Simulation summary

According to DFT (r2SCAN), cobalt impurity at the (11-21)[1-100] symmetric tilt boundary in hexagonal close-packed ruthenium (most stable site, one solute atom per 0.84 nm²) has a shortest Co-Ru distance from the solute of 2.49 Å, a Bader charge of the Co solute of 0.24 e, a Hirshfeld magnetic moment of the Co solute of 1.76 μB and a Voronoi volume of the Co solute of 13.4 Å³.